Relaxed structures from a DFT study of C on O's site next to Ga on Al's site in Al2O3 (R-3c)

They can include metastable forms and reference structures, such as a clean host or a free molecule. Learned potentials proposed many of the starting structures, and made any amorphous part.

A periodic cell (Al75CGaO113, net moment 2 μB), relaxed in HSE06:
190
Lattice="4.7529 10.9763 -4.3267 7.1293 -9.6043 -4.3267 -11.8822 -1.372 -4.3267" pbc="T T T"
O -0.73 -1.486 -11.897
O 1.646 0.112 -11.899
O -0.929 1.376 -11.886
Al -0.002 -0.002 -11.055
Al 0.002 -2.743 -10.576
Al -2.375 1.374 -10.567
Al 2.376 1.372 -10.579
O -1.649 -5.366 -9.724
O -3.831 -4.114 -9.728
O 0.919 -4.116 -9.735
O -1.647 -2.855 -9.735
O 3.103 -2.857 -9.737
O -4.015 -1.264 -9.741
O 0.728 -1.261 -9.739
O 5.484 -1.265 -9.739
O -1.454 -0.002 -9.736
O 3.301 -0.003 -9.748
O -4.019 1.26 -9.731
O 0.727 1.26 -9.739
O 5.484 1.257 -9.749
O -1.652 2.86 -9.728
O 3.104 2.858 -9.745
O -3.834 4.118 -9.729
O 0.92 4.119 -9.733
O -1.654 5.381 -9.721
Al -4.774 -5.462 -8.862
Al 0.003 -5.486 -8.888
Al -2.372 -1.371 -8.893
Al 2.378 -1.37 -8.901
Al 7.131 -1.381 -8.895
Al -4.75 2.742 -8.892
Al 0.001 2.745 -8.894
Al 4.752 2.74 -8.913
Al -2.379 6.863 -8.887
Al -4.759 -8.217 -8.364
Al -2.377 -4.112 -8.405
Al 2.37 -4.113 -8.414
Al -4.744 0.001 -8.413
Al 0.002 0.002 -8.413
Al 4.759 -0.006 -8.424
Al 9.506 -0.002 -8.416
Al -2.374 4.118 -8.404
Al 2.382 4.117 -8.418
Al -4.759 8.233 -8.411
O -0.926 -9.604 -7.58
O -3.105 -8.341 -7.562
O -0.732 -6.748 -7.578
O -3.301 -5.475 -7.555
O 1.451 -5.488 -7.574
O -5.489 -4.225 -7.563
O -0.727 -4.226 -7.571
O 4.009 -4.219 -7.567
O -3.098 -2.632 -7.568
O 1.645 -2.633 -7.575
O 6.407 -2.639 -7.572
O -5.641 -1.391 -7.578
O -0.919 -1.369 -7.572
O 3.837 -1.379 -7.584
O 8.588 -1.376 -7.574
O -3.101 -0.111 -7.571
O 1.661 -0.116 -7.591
O 6.407 -0.118 -7.577
O -5.474 1.488 -7.571
O -0.74 1.487 -7.587
O 4.039 1.479 -7.608
O 8.78 1.481 -7.571
O -3.297 2.748 -7.567
O 1.452 2.747 -7.593
O 6.22 2.739 -7.58
O -5.482 4.005 -7.569
O -0.726 4.007 -7.564
O 4.045 4.018 -7.606
O 8.77 4.004 -7.562
O -7.857 5.595 -7.572
O -3.105 5.6 -7.565
O 1.651 5.597 -7.57
O -5.675 6.858 -7.569
O -0.921 6.86 -7.567
O -3.106 8.121 -7.576
O -5.496 -6.74 -7.538
Al 2.387 1.381 -6.756
Al -7.141 -6.859 -6.716
Al -2.379 -6.854 -6.727
Al 2.368 -6.864 -6.732
Al -4.743 -2.748 -6.726
Al -0.002 -2.742 -6.73
Al 4.755 -2.739 -6.732
Al 9.51 -2.736 -6.728
Al -7.127 1.383 -6.729
Al -2.377 1.373 -6.73
Al 7.138 1.363 -6.732
Al -4.753 5.489 -6.728
Al 0.001 5.489 -6.728
Al 4.757 5.492 -6.744
Al -2.378 9.604 -6.738
Al 2.377 -9.606 -6.252
Al 2.374 -1.379 -6.264
Al 7.137 -1.376 -6.254
Al -0.002 2.735 -6.256
Al 4.788 2.745 -6.288
Al 2.376 6.87 -6.259
Al -4.76 -5.489 -6.233
Al -0.001 -5.486 -6.249
Al 4.715 -5.462 -6.243
Al -7.116 -1.375 -6.248
Al -2.377 -1.37 -6.249
Al -4.752 2.745 -6.249
Al -9.558 2.79 -6.186
Al -2.375 6.856 -6.246
Al 7.127 6.855 -6.247
O 0.889 1.327 -5.492
O 3.146 2.667 -5.53
O 3.101 -8.121 -5.407
O 0.921 -6.863 -5.419
O 5.633 -6.841 -5.379
O -1.65 -5.597 -5.412
O 3.088 -5.595 -5.404
O -8.78 -4.006 -5.406
O -4.028 -4.003 -5.402
O 0.724 -4.005 -5.408
O 5.465 -3.997 -5.395
O -6.208 -2.745 -5.405
O -1.459 -2.743 -5.411
O 3.292 -2.742 -5.407
O -8.784 -1.478 -5.421
O -4.024 -1.484 -5.405
O 0.726 -1.489 -5.415
O 5.492 -1.492 -5.413
O -6.401 0.115 -5.399
O -1.658 0.112 -5.408
O 3.152 0.091 -5.45
O -8.604 1.378 -5.42
O -3.835 1.374 -5.406
O 5.694 1.369 -5.422
O -6.409 2.635 -5.414
O -1.65 2.634 -5.403
O -4.028 4.229 -5.406
O 0.741 4.213 -5.4
O 5.489 4.231 -5.417
O -1.451 5.483 -5.404
O 3.313 5.506 -5.426
O 0.734 6.739 -5.407
O 5.483 6.75 -5.407
O 3.103 8.344 -5.407
O 0.919 9.6 -5.409
O 7.817 -5.57 -5.328
Al 4.741 -8.238 -4.553
Al -2.375 -4.115 -4.569
Al 2.367 -4.112 -4.562
Al -9.519 0 -4.57
Al -4.754 0 -4.566
Al -0.007 -0.001 -4.576
Al 4.798 -0.013 -4.576
Al -2.382 4.117 -4.561
Al 2.44 4.117 -4.649
Al 4.751 8.231 -4.565
Al 2.375 -6.859 -4.088
Al -4.755 -2.744 -4.084
Al -0.004 -2.738 -4.087
Al 4.741 -2.745 -4.084
Ga 2.436 1.314 -4.08
Al -7.131 1.369 -4.086
Al -2.383 1.373 -4.085
Al 0.007 5.472 -4.076
Al 4.763 5.492 -4.092
O -0.922 -4.112 -3.25
O 3.819 4.104 -3.266
O 1.65 -5.379 -3.246
O 3.826 -4.116 -3.238
O -3.108 -2.857 -3.243
O 1.644 -2.868 -3.241
O -5.482 -1.262 -3.247
O -0.75 -1.268 -3.248
O 4.026 -1.262 -3.246
O 1.415 -0.086 -3.242
O -3.305 0.001 -3.243
O 4.14 1.237 -3.243
O -5.484 1.261 -3.247
O -0.747 1.257 -3.228
C 1.586 2.787 -3.232
O -3.115 2.858 -3.241
O -0.961 4.139 -3.221
O 1.651 5.372 -3.236
Al -2.383 -1.371 -2.404
Al 2.378 -1.395 -2.394
Al -0.116 2.771 -2.309
Al -0.007 -0.006 -1.923
O 0.917 -1.378 -1.071
O -1.655 -0.111 -1.076
O 0.696 1.48 -1.05

A periodic cell (Al75CGaO113, charge -1, net moment 1 μB), relaxed in HSE06:
190
Lattice="4.7529 10.9763 -4.3267 7.1293 -9.6043 -4.3267 -11.8822 -1.372 -4.3267" pbc="T T T"
O -0.727 -1.476 -11.895
O 1.65 0.111 -11.892
O -0.93 1.381 -11.886
Al 0 0.006 -11.056
Al 0.009 -2.737 -10.575
Al -2.372 1.376 -10.572
Al 2.376 1.372 -10.586
O -1.655 -5.361 -9.728
O -3.837 -4.093 -9.71
O 0.923 -4.116 -9.734
O 3.106 -2.854 -9.736
O -1.642 -2.845 -9.733
O -4.017 -1.259 -9.737
O 0.73 -1.259 -9.735
O 5.482 -1.261 -9.737
O -1.454 0 -9.736
O 3.301 -0.003 -9.749
O -4.016 1.262 -9.733
O 0.728 1.261 -9.739
O 5.483 1.259 -9.75
O -1.65 2.861 -9.73
O 3.104 2.856 -9.747
O -3.827 4.117 -9.732
O 0.92 4.117 -9.732
O -1.652 5.382 -9.723
Al -4.767 -5.466 -8.87
Al -0.007 -5.489 -8.9
Al -2.373 -1.367 -8.892
Al 2.379 -1.367 -8.895
Al 7.13 -1.379 -8.89
Al -4.747 2.742 -8.892
Al 0.002 2.743 -8.887
Al 4.751 2.739 -8.91
Al -2.378 6.862 -8.887
Al -4.756 -8.214 -8.398
Al -2.379 -4.117 -8.41
Al 2.372 -4.116 -8.412
Al -4.75 0 -8.412
Al 0.007 0.005 -8.409
Al 4.756 -0.004 -8.422
Al 9.506 0.005 -8.414
Al -2.371 4.118 -8.405
Al 2.381 4.112 -8.413
Al -4.758 8.238 -8.41
O -0.924 -9.604 -7.582
O -3.105 -8.343 -7.565
O -0.732 -6.747 -7.576
O 1.452 -5.488 -7.573
O -5.49 -4.225 -7.562
O -0.727 -4.226 -7.573
O 4.009 -4.22 -7.565
O -3.098 -2.631 -7.566
O 1.645 -2.634 -7.574
O 6.403 -2.631 -7.57
O -5.646 -1.39 -7.577
O -0.919 -1.37 -7.573
O 3.836 -1.378 -7.581
O 8.584 -1.348 -7.564
O -3.103 -0.112 -7.573
O 1.663 -0.117 -7.588
O 6.402 -0.112 -7.575
O -5.467 1.489 -7.571
O -0.744 1.487 -7.594
O 4.039 1.476 -7.607
O 8.779 1.487 -7.572
O -3.291 2.746 -7.567
O 1.451 2.744 -7.591
O 6.222 2.737 -7.584
O -5.458 4.015 -7.575
O -0.728 4.007 -7.566
O 4.05 4.018 -7.616
O 8.773 4.007 -7.568
O -7.842 5.619 -7.569
O -3.101 5.602 -7.567
O 1.652 5.596 -7.572
O -5.666 6.864 -7.563
O -0.922 6.859 -7.568
O -3.105 8.121 -7.576
O -5.496 -6.742 -7.542
O -3.301 -5.472 -7.548
Al -7.135 -6.86 -6.72
Al -2.38 -6.856 -6.731
Al 2.371 -6.862 -6.734
Al -4.747 -2.749 -6.727
Al -0.002 -2.745 -6.73
Al 4.753 -2.741 -6.732
Al 9.517 -2.708 -6.724
Al -7.137 1.399 -6.737
Al -2.372 1.371 -6.73
Al 2.39 1.385 -6.718
Al 7.137 1.366 -6.73
Al -4.746 5.492 -6.726
Al 0.004 5.485 -6.716
Al 4.754 5.483 -6.736
Al -2.38 9.606 -6.737
Al 2.375 -9.606 -6.254
Al -0.002 -5.49 -6.255
Al -7.119 -1.368 -6.252
Al -2.381 -1.377 -6.251
Al 2.371 -1.371 -6.256
Al -4.748 2.747 -6.25
Al 4.785 2.747 -6.285
Al -9.58 2.796 -6.272
Al 7.129 6.85 -6.251
Al -4.758 -5.491 -6.238
Al 4.743 -5.476 -6.248
Al 7.129 -1.371 -6.248
Al 0.007 2.742 -6.242
Al -2.371 6.858 -6.245
Al 2.378 6.851 -6.243
O 0.868 1.309 -5.508
O 3.158 2.67 -5.542
O 3.105 -8.123 -5.41
O 0.925 -6.864 -5.421
O 5.651 -6.857 -5.398
O -1.651 -5.599 -5.413
O 3.099 -5.599 -5.408
O -8.778 -4.01 -5.406
O -4.03 -4.005 -5.402
O 0.724 -4.013 -5.409
O 5.467 -3.994 -5.397
O -1.462 -2.753 -5.413
O -6.21 -2.744 -5.405
O 3.289 -2.742 -5.407
O -8.786 -1.481 -5.42
O -4.027 -1.487 -5.405
O 0.717 -1.5 -5.416
O 5.481 -1.482 -5.409
O -6.397 0.114 -5.4
O -1.667 0.102 -5.414
O 3.126 0.096 -5.43
O -8.591 1.386 -5.423
O -3.835 1.371 -5.407
O 5.694 1.371 -5.42
O -6.393 2.637 -5.403
O -1.649 2.629 -5.403
O -4.022 4.23 -5.405
O 0.737 4.234 -5.409
O 5.508 4.234 -5.432
O -1.455 5.489 -5.404
O 3.317 5.493 -5.416
O 0.727 6.753 -5.414
O 5.488 6.753 -5.406
O 3.099 8.337 -5.4
O 0.914 9.601 -5.41
O 7.823 -5.565 -5.323
Al 4.75 -8.235 -4.56
Al -2.379 -4.121 -4.563
Al 2.371 -4.118 -4.566
Al -9.519 0.012 -4.585
Al -4.758 -0.002 -4.567
Al -0.019 -0.01 -4.575
Al 4.765 0.005 -4.573
Al -2.371 4.119 -4.558
Al 2.452 4.075 -4.569
Al 4.749 8.232 -4.559
Al 2.378 -6.862 -4.092
Al -4.755 -2.748 -4.084
Al -0.006 -2.749 -4.086
Al 4.743 -2.74 -4.086
Al -7.134 1.372 -4.097
Al -2.39 1.365 -4.086
Al 0.029 5.47 -4.068
Al 4.777 5.507 -4.092
Ga 2.354 1.342 -3.999
C 1.605 2.87 -3.254
O 3.91 4.163 -3.253
O 1.652 -5.382 -3.249
O -0.922 -4.12 -3.247
O 3.83 -4.117 -3.241
O -3.111 -2.864 -3.244
O 1.645 -2.88 -3.242
O -5.485 -1.266 -3.247
O -0.763 -1.294 -3.246
O 4.023 -1.265 -3.242
O 1.393 -0.133 -3.239
O -3.314 -0.008 -3.245
O -0.778 1.21 -3.23
O 4.13 1.238 -3.239
O -5.485 1.26 -3.246
O -3.115 2.854 -3.245
O -0.961 4.135 -3.228
O 1.655 5.48 -3.235
Al -2.391 -1.382 -2.403
Al 2.377 -1.406 -2.393
Al -0.055 2.716 -2.372
Al -0.012 -0.023 -1.922
O 0.916 -1.389 -1.064
O -1.661 -0.122 -1.073
O 0.688 1.45 -1.03

A periodic cell (Al75CGaO113, charge -2), relaxed in HSE06:
190
Lattice="4.7529 10.9763 -4.3267 7.1293 -9.6043 -4.3267 -11.8822 -1.372 -4.3267" pbc="T T T"
O -0.736 -1.485 -11.897
O 1.604 0.123 -11.939
O -0.915 1.384 -11.899
Al 0 0.001 -11.06
Al 4.753 -0.004 -10.859
Al 0.006 -2.74 -10.568
Al -2.354 1.396 -10.58
Al 2.377 1.368 -10.592
O 5.515 1.344 -9.861
O 3.206 0.001 -9.847
O -1.612 -5.396 -9.738
O -3.744 -4.218 -9.714
O 0.918 -4.122 -9.737
O -1.638 -2.856 -9.726
O 3.099 -2.869 -9.744
O 0.725 -1.256 -9.736
O -3.927 -1.13 -9.709
O -1.436 0.02 -9.731
O -4.007 1.311 -9.74
O 0.72 1.275 -9.742
O 3.105 2.842 -9.708
O -1.644 2.87 -9.738
O -3.833 4.128 -9.742
O 0.923 4.116 -9.733
O -1.654 5.379 -9.75
Al -4.777 -5.503 -8.888
Al 0.013 -5.501 -8.888
Al -2.332 -1.355 -8.877
Al 7.036 -1.351 -8.885
Al 2.44 -1.306 -8.94
Al 4.781 2.621 -8.902
Al 0.004 2.748 -8.899
Al -4.747 2.766 -8.892
Al -2.382 6.867 -8.889
Al -4.749 -8.233 -8.419
Al -2.368 -4.139 -8.408
Al 2.366 -4.095 -8.412
Al -4.728 0.018 -8.406
Al 0.017 0.004 -8.421
Al 9.487 -0.017 -8.415
Al -2.37 4.123 -8.425
Al 2.399 4.102 -8.413
Al -4.739 8.246 -8.386
O 6.378 -2.697 -7.707
O 6.481 0.027 -7.664
O -0.939 -9.6 -7.585
O -3.11 -8.334 -7.57
O -5.48 -6.754 -7.572
O -0.723 -6.76 -7.561
O -3.29 -5.504 -7.555
O 1.453 -5.488 -7.571
O 4.016 -4.253 -7.584
O -5.479 -4.231 -7.584
O -0.736 -4.244 -7.564
O 1.597 -2.65 -7.573
O -3.109 -2.63 -7.586
O -0.922 -1.369 -7.568
O 3.725 -1.435 -7.603
O 8.601 -1.387 -7.567
O 1.628 -0.103 -7.564
O -5.476 1.495 -7.573
O -0.726 1.487 -7.572
O 8.815 1.508 -7.578
O 1.457 2.743 -7.568
O -3.292 2.753 -7.574
O 6.213 2.764 -7.565
O -5.477 4.012 -7.573
O -0.72 3.998 -7.586
O 4.026 3.992 -7.552
O 8.78 4.019 -7.581
O -7.85 5.598 -7.571
O -3.109 5.588 -7.584
O 1.659 5.587 -7.584
O -0.908 6.822 -7.629
O -5.678 6.865 -7.567
O -3.1 8.108 -7.585
O -5.66 -1.321 -7.514
O -3.087 -0.094 -7.55
O 4.038 1.447 -7.46
Al 4.836 -0.154 -7.04
Al 4.801 -2.794 -6.755
Al -2.373 -6.869 -6.717
Al 2.371 -6.87 -6.733
Al -7.138 -6.833 -6.75
Al -0.02 -2.762 -6.728
Al 9.513 -2.753 -6.74
Al -4.76 -2.745 -6.733
Al -7.126 1.381 -6.713
Al -2.371 1.381 -6.725
Al 2.335 1.373 -6.714
Al 7.188 1.427 -6.742
Al -4.746 5.494 -6.725
Al 0.004 5.495 -6.749
Al 4.751 5.493 -6.73
Al 2.376 -9.615 -6.261
Al -4.751 -5.484 -6.255
Al 4.744 -5.51 -6.26
Al 2.339 -1.435 -6.258
Al -0.01 2.754 -6.256
Al -2.365 6.86 -6.266
Al 7.131 6.874 -6.254
Al 0.002 -5.51 -6.237
Al -7.141 -1.376 -6.188
Al -2.384 -1.367 -6.244
Al -9.504 2.745 -6.244
Al -4.75 2.744 -6.248
Al 4.74 2.785 -6.237
Al 2.369 6.862 -6.248
Ga 7.166 -1.368 -6.067
C 5.375 -1.364 -5.552
O -1.46 5.441 -5.464
O -1.599 8.271 -5.52
O 3.118 -8.123 -5.416
O 0.919 -6.873 -5.401
O 5.676 -6.872 -5.416
O -1.646 -5.609 -5.402
O 3.094 -5.615 -5.412
O 7.857 -5.608 -5.407
O 5.482 -4.069 -5.422
O -8.791 -4.005 -5.396
O -4.02 -4.004 -5.421
O 0.699 -4.021 -5.392
O 3.2 -2.8 -5.401
O -6.202 -2.747 -5.408
O -1.469 -2.749 -5.413
O -8.794 -1.475 -5.39
O -4.018 -1.485 -5.408
O 0.702 -1.491 -5.401
O -6.408 0.12 -5.403
O -1.644 0.111 -5.403
O 3.059 0.124 -5.419
O -8.587 1.378 -5.41
O -3.826 1.368 -5.416
O 0.897 1.386 -5.399
O 5.676 1.425 -5.41
O -6.397 2.631 -5.414
O -1.653 2.628 -5.414
O 3.09 2.645 -5.385
O -4.031 4.22 -5.411
O 0.737 4.219 -5.418
O 5.483 4.249 -5.4
O 3.301 5.491 -5.407
O 0.738 6.737 -5.437
O 5.481 6.754 -5.405
O 3.115 8.338 -5.412
O 0.943 9.596 -5.418
Al 4.756 -8.235 -4.572
Al -2.386 -4.124 -4.567
Al 2.361 -4.136 -4.556
Al -9.502 0.005 -4.553
Al -4.757 -0.006 -4.558
Al -0.006 -0.003 -4.56
Al -2.38 4.118 -4.576
Al 2.377 4.124 -4.558
Al 4.755 8.24 -4.562
Al 4.751 0.016 -4.436
Al 4.727 -2.663 -4.168
Al 2.366 -6.865 -4.102
Al -4.766 -2.736 -4.073
Al -0.008 -2.748 -4.083
Al -7.128 1.349 -4.061
Al -2.379 1.369 -4.087
Al 2.362 1.384 -4.083
Al 0.006 5.48 -4.132
Al 4.756 5.494 -4.085
O 3.826 -4.095 -3.254
O -3.1 -2.862 -3.253
O -5.469 -1.251 -3.263
O -5.451 1.287 -3.294
O -0.917 4.098 -3.269
O 1.658 5.364 -3.254
O 1.645 -5.377 -3.243
O -0.926 -4.119 -3.243
O 1.624 -2.855 -3.223
O -0.735 -1.263 -3.244
O 3.993 -1.24 -3.164
O -3.283 0 -3.249
O 1.447 0.004 -3.244
O -0.73 1.26 -3.244
O 4.01 1.277 -3.229
O -3.103 2.847 -3.248
O 1.645 2.857 -3.238
O 3.84 4.117 -3.246
Al -2.384 -1.377 -2.397
Al 2.357 -1.372 -2.376
Al -0.002 2.747 -2.405
Al -0.004 0.004 -1.918
O 0.913 -1.369 -1.082
O -1.641 -0.112 -1.081
O 0.729 1.49 -1.088

A periodic cell (Al75CGaO113, net moment 2 μB), relaxed in DD-r2SCAN (32.2% exact exchange):
190
Lattice="4.7188 10.8976 -4.2966 7.0782 -9.5354 -4.2966 -11.797 -1.3622 -4.2966" pbc="T T T"
O -0.725 -1.475 -11.814
O 1.634 0.11 -11.816
O -0.922 1.366 -11.802
Al -0.002 -0.002 -10.977
Al 0.002 -2.724 -10.503
Al -2.358 1.364 -10.495
Al 2.36 1.362 -10.507
O -1.637 -5.328 -9.656
O -3.804 -4.085 -9.661
O 0.912 -4.087 -9.667
O -1.634 -2.834 -9.668
O 3.082 -2.836 -9.67
O -3.986 -1.256 -9.673
O 0.723 -1.253 -9.672
O 5.445 -1.257 -9.671
O -1.444 -0.002 -9.668
O 3.277 -0.004 -9.681
O 5.445 1.248 -9.681
O -3.99 1.251 -9.664
O 0.722 1.251 -9.671
O -1.64 2.838 -9.66
O 3.083 2.836 -9.677
O -3.807 4.088 -9.661
O 0.913 4.089 -9.665
O -1.641 5.343 -9.653
Al -4.739 -5.423 -8.8
Al 0.003 -5.447 -8.826
Al -2.355 -1.362 -8.83
Al 2.362 -1.36 -8.839
Al 7.08 -1.371 -8.833
Al -4.716 2.722 -8.829
Al 0.001 2.725 -8.831
Al 4.719 2.72 -8.85
Al -2.362 6.814 -8.825
Al 2.354 -4.084 -8.356
Al -4.71 0.001 -8.355
Al 0.003 0.002 -8.355
Al 4.726 -0.006 -8.367
Al 9.439 -0.002 -8.358
Al 2.365 4.087 -8.361
Al -4.724 8.174 -8.354
Al -4.725 -8.159 -8.306
Al -2.36 -4.082 -8.348
Al -2.357 4.088 -8.346
O 4.01 1.468 -7.555
O 4.016 3.989 -7.552
O -0.918 -9.535 -7.527
O -3.082 -8.281 -7.509
O -5.457 -6.693 -7.486
O -0.727 -6.7 -7.525
O -3.276 -5.436 -7.503
O 1.442 -5.449 -7.522
O -5.449 -4.194 -7.51
O -0.722 -4.196 -7.518
O 3.98 -4.188 -7.514
O -3.076 -2.614 -7.516
O 1.633 -2.615 -7.523
O 6.361 -2.621 -7.519
O -5.6 -1.381 -7.526
O -0.912 -1.36 -7.52
O 3.811 -1.37 -7.532
O 8.528 -1.366 -7.521
O -3.079 -0.11 -7.519
O 1.649 -0.115 -7.539
O 6.361 -0.117 -7.525
O -5.435 1.476 -7.519
O -0.734 1.476 -7.534
O 8.717 1.469 -7.519
O -3.272 2.728 -7.514
O 1.443 2.727 -7.541
O 6.176 2.719 -7.528
O -5.443 3.976 -7.517
O -0.721 3.978 -7.512
O 8.706 3.976 -7.51
O -7.8 5.554 -7.519
O -3.083 5.559 -7.513
O 1.64 5.557 -7.517
O -5.633 6.809 -7.516
O -0.913 6.811 -7.514
O -3.084 8.063 -7.524
Al -7.09 -6.81 -6.669
Al -2.361 -6.805 -6.68
Al 2.351 -6.815 -6.684
Al -4.709 -2.728 -6.678
Al -0.001 -2.723 -6.682
Al 4.722 -2.72 -6.685
Al 9.442 -2.717 -6.682
Al -7.077 1.373 -6.683
Al -2.359 1.363 -6.682
Al 2.37 1.37 -6.711
Al 7.087 1.353 -6.684
Al -4.719 5.449 -6.68
Al 0.002 5.449 -6.68
Al 4.723 5.453 -6.696
Al -2.361 9.535 -6.69
Al 2.36 -9.538 -6.209
Al -4.725 -5.449 -6.19
Al -0.001 -5.447 -6.207
Al 4.681 -5.422 -6.2
Al -7.065 -1.365 -6.206
Al -2.36 -1.36 -6.207
Al 2.358 -1.369 -6.222
Al 7.087 -1.366 -6.212
Al -4.718 2.725 -6.206
Al -0.001 2.714 -6.213
Al 4.753 2.725 -6.245
Al -2.357 6.807 -6.204
Al 2.359 6.821 -6.216
Al 7.077 6.806 -6.204
Al -9.489 2.771 -6.144
O 0.885 1.316 -5.454
O 3.123 2.647 -5.489
O 3.079 -8.064 -5.37
O 0.914 -6.814 -5.381
O -1.638 -5.556 -5.375
O 3.066 -5.554 -5.367
O -8.716 -3.978 -5.369
O -3.998 -3.976 -5.365
O 0.719 -3.978 -5.371
O 5.427 -3.969 -5.358
O -6.164 -2.725 -5.368
O -1.448 -2.724 -5.374
O 3.268 -2.723 -5.37
O -8.72 -1.466 -5.383
O -3.995 -1.473 -5.368
O 0.721 -1.479 -5.378
O 5.454 -1.482 -5.376
O -6.355 0.114 -5.363
O -1.645 0.111 -5.37
O 3.131 0.088 -5.413
O -8.543 1.369 -5.382
O -3.808 1.364 -5.369
O 5.653 1.358 -5.385
O -6.363 2.617 -5.377
O -1.636 2.616 -5.365
O -3.999 4.197 -5.368
O 0.737 4.182 -5.362
O 5.45 4.199 -5.379
O -1.44 5.443 -5.366
O 3.289 5.467 -5.389
O 0.729 6.691 -5.369
O 5.445 6.702 -5.369
O 3.082 8.283 -5.37
O 0.912 9.531 -5.372
O 5.591 -6.791 -5.34
O 7.762 -5.53 -5.291
Al 2.424 4.09 -4.617
Al 4.707 -8.179 -4.521
Al -2.358 -4.085 -4.537
Al 2.35 -4.082 -4.53
Al -9.451 0.001 -4.538
Al -4.72 0 -4.534
Al -0.006 -0.001 -4.543
Al 4.764 -0.014 -4.544
Al -2.364 4.087 -4.528
Al 4.718 8.172 -4.533
Al 2.358 -6.81 -4.061
Al -4.72 -2.725 -4.057
Al -0.003 -2.719 -4.06
Al 4.707 -2.726 -4.056
Ga 2.421 1.3 -4.059
Al -7.08 1.36 -4.06
Al -2.365 1.363 -4.057
Al 4.729 5.452 -4.064
Al 0.007 5.432 -4.048
O 1.638 -5.341 -3.223
O -0.914 -4.082 -3.228
O 3.8 -4.087 -3.216
O -3.086 -2.836 -3.221
O 1.632 -2.847 -3.219
O -5.443 -1.254 -3.225
O -0.744 -1.259 -3.226
O 3.998 -1.254 -3.224
O 1.409 -0.084 -3.221
O -3.28 0.001 -3.221
O -0.741 1.25 -3.205
O 4.108 1.228 -3.222
O -5.445 1.252 -3.225
O -3.092 2.837 -3.219
C 1.576 2.758 -3.207
O -0.952 4.109 -3.198
O 3.791 4.074 -3.244
O 1.64 5.333 -3.213
Al -2.366 -1.361 -2.387
Al 2.361 -1.384 -2.377
Al -0.117 2.752 -2.289
Al -0.007 -0.006 -1.911
O 0.91 -1.368 -1.064
O -1.643 -0.11 -1.069
O 0.69 1.469 -1.041
